Computed values

Mg4CuZn2 (R-3m) by r²SCAN → calculated band gap 0.00 eV
monoclinic C9H18N2O4 (P21, monoclinic) by HSE → calculated band gap 6.18 eV
orthorhombic Zn2InTaN4 (Pmn21, orthorhombic) by GW (G0W0 from r2SCAN) → calculated band gap 2.95 eV
tetragonal MoO(PO4) (P4/n, tetragonal) by GW (G0W0 from r2SCAN) → calculated band gap 2.95 eV
monoclinic C6H10N8O12Sr (C2/c, monoclinic) by HSE → calculated band gap 2.98 eV
triclinic Mn2CrO4 (P-1, triclinic) by HSE → calculated band gap 2.31 eV
orthorhombic FrAu (Cmcm, orthorhombic) by HSE → calculated band gap 0.00 eV
triclinic Li4MnO4 (P-1, triclinic) by HSE → calculated band gap 2.40 eV
cubic Sr4CuRu3O12 (Im-3m, cubic) by HSE → calculated band gap 0.00 eV
tetragonal Ta2Ru5GaB2 (P4/mbm, tetragonal) by r²SCAN → calculated band gap 0.00 eV
orthorhombic NaLa2CuS4 (Cmcm, orthorhombic) by HSE → calculated band gap 2.01 eV
monoclinic Sr2AcPaO6 (P21/c, monoclinic) by HSE → calculated band gap 5.34 eV
monoclinic barium bismuth oxyborate (BaBiBO4) (P21/m, monoclinic) by HSE → calculated band gap 3.76 eV
monoclinic Ba2MnBr6 (P21/c, monoclinic) by HSE → calculated band gap 4.72 eV
monoclinic sodium cuprate(III) (NaCuO2) (C2/m, monoclinic) by HSE → calculated band gap 2.52 eV
orthorhombic CaRhP2O7 (Imma, orthorhombic) by HSE → calculated band gap 0.00 eV
monoclinic CsCu2TcCl8 (C2/m, monoclinic) by HSE → calculated band gap 0.00 eV
triclinic C5H6N2O4 (P-1, triclinic) by HSE → calculated band gap 4.89 eV
orthorhombic Rb2HfSe3 (Cmcm, orthorhombic) by HSE → calculated band gap 2.29 eV
rhombohedral PmCoH6 (R-3m, rhombohedral) by HSE (remark: 4f levels left out) → calculated band gap 2.66 eV
monoclinic C12H4B2Br2Cl4 (C2/c, monoclinic) by HSE → calculated band gap 2.69 eV
LaCrO4(OH) (P21/c) by HSE → calculated band gap 3.93 eV
hexagonal TmHBrCl (P63mc, hexagonal) by HSE (remark: 4f levels left out) → calculated band gap 5.07 eV
monoclinic Ba2PuPoO6 (C2/m, monoclinic) by HSE → calculated band gap 2.52 eV
monoclinic PuP2ClO8 (C2/m, monoclinic) by HSE → calculated band gap 0.78 eV
orthorhombic Sc3Ir2Zn (Cmmm, orthorhombic) by r²SCAN → calculated band gap 0.00 eV
monoclinic Y3ZnTe (C2/m, monoclinic) by r2SCAN+rVV10 → calculated band gap 0.00 eV
In2Po5 (C2/m) by HSE → calculated band gap 0.73 eV
monoclinic (NO2)RhF6 (P2/m, monoclinic) by HSE → calculated band gap 2.06 eV
NaPdUSe3 (Cmcm) by HSE → calculated band gap 0.54 eV
monoclinic C13H9N3O2 (P21, monoclinic) by HSE → calculated band gap 2.74 eV
hexagonal BaThN2 (P63/mmc, hexagonal) by HSE → calculated band gap 1.24 eV